rev-vdW-DF2 predicts that Mo(321) with adsorbed SiI3 (remark: some starts fell apart, so it may be short-lived) has a total net Bader charge summed over the adsorbate atoms of -0.75 e, a change in work function due to adsorption of one adsorbate per 1.11 nm² of -0.37 eV and a largest harmonic frequency of the adsorbed species of 196 cm⁻¹.